DFT results

Ni3Ru5Ge2Si2 (Pm, No. 6); DFT (PBE) (remark: doubtful: it includes the strain energy of another functional's geometry); formation energy referenced to the Pmn21 phases of Ni4GeSi and Ru4GeSi 27.68 meV/atom